formula & space group & theory & remark & energy relative to the composition-weighted average of CdTe and CdO in their F$\bar{4}$3m forms [meV atom⁻¹] \\
\hline
Cd$_4$TeO$_3$ & P$\bar{4}$3m & LAK & doubtful: it includes the strain energy of another functional's geometry & 171.5 \\